Calculated properties

Within hybrid DFT (HSE06), AgZnInSe3 (I-42d) is found to have a theoretical min. direct gap of 1.27 eV and a theoretical E_gap with SO coupling of 1.16 eV. The C interstitial (Cᵢ) in orthorhombic Si₂ON₂ (disilicon dinitride oxide) (Cmc2₁) was studied in the study of a defect (r2SCAN, against HSE06's band edges), where its E_f(defect) at EF = (EV + EC)/2 for the most favorable chemical potentials equals 4.73 eV and its midgap interstitial formation energy E_form relative to the elemental phase equals 4.73 eV. Within DFT (r2SCAN), an orthorhombic AlRuCe(011) slab (Pnma) is found to have an electron work function of 2.85 eV. hexagonal Ta₃Bi₂S₆ (P6₃/mcm) was studied in r2SCAN+rVV10, where its net magnetic moment μ equals 0.00 μB per atom. tetragonal ZnCu₂O₄ (I4₁/amd) was studied in hybrid DFT (HSE06), where its theoretical min. direct gap equals 2.39 eV. monoclinic ordered Ga₀.₂₅Al₀.₇₅N (Pm) was studied in DD-r2SCANH with spin-orbit coupling, where its DD-r²SCANH Eg(min. direct) − Eg(fundamental) equals 0.00 eV. The (10-1) surface of Sr16CrSi7O32 (P1) was studied in DFT (r2SCAN), where its surface energy γ equals 0.95 J m⁻². orthorhombic AgCuS (copper silver sulfide) (Cmcm) was studied in DFT (r2SCAN), where its bulk elastic modulus equals 51 GPa. Within DFT (r2SCAN), Pt3Ge2 (Pnma) (remark: −0.17 eV on another face) is found to have a H adsorption energy (r2SCAN) of -0.40 eV. The (211) surface of Nb3Mo (Pm-3n) was studied in DFT (r2SCAN), where its surface energy γ equals 2.41 J m⁻². Within r2SCAN+U, brunogeierite (iron(II) orthogermanate) is found to have a Gibbs free energy of OH adsorption of 0.37 eV, an overpotential for water oxidation to O₂ of 0.59 V and a Gibbs free energy change for converting adsorbed OH to adsorbed O of 1.82 eV. Within r2SCAN+U, an orthorhombic Ni₁₁Zn₂O₁₃(011) slab (Immm) (remark: may be polar) is found to have a surface energy γ of 1.44 J m⁻².